Simulation summary

[ωB97M-V/SMD//B3LYP-D4 with no outer waters] [Bi(NH3)2(H2O)6]3+ in water, DD-8 geometry, singlet: Bi–NH3 Wiberg bond index = 0.43, smallest Wiberg bond order among the Bi–OH2 bonds = 0.16, maximum Bi–OH₂ Wiberg bond index = 0.23